[DFT-HSE06] interstitial O near the interface of SiO2 on Si0.75Ge0.25(110) strained to Si, 1.8-Å depth in Si0.75Ge0.25 relative to interface 1, 2 Si first neighbours at q = 0 versus 2 at q = -2 (remark: one site in one model; one charge is only metastable; this method missed its lab check): 0/-2 trap level above the valence band edge of amorphous SiO2 = 5.71 eV, trap depth below the conduction band of amorphous SiO2, 0/-2 transition = 1.77 eV, (-1/-2) charge transition level above the VBM of Si0.75Ge0.25 = 1.25 eV, (-1/-2) charge transition level below the CBM of Si0.75Ge0.25 = -0.35 eV, -1/-2 trap level above the valence band edge of amorphous SiO2 = 5.06 eV, trap depth below the conduction band of amorphous SiO2, -1/-2 transition = 2.41 eV
[DFT-HSE06] interstitial H near the polar-face SiO2/4H-SiC interfaces, model 3, 4.7 Å into the 4H-SiC from interface 2, the C face, (000-1), of 4H-SiC against SiO2, bonded to 1 C at charge +1, bonded to 3 Si at charge -1 (remark: one site in one model; a metastable level; this method missed its lab check): 0/-1 trap level above the valence band edge of amorphous SiO2 = 4.01 eV, trap depth below the conduction band of amorphous SiO2, 0/-1 transition = 3.46 eV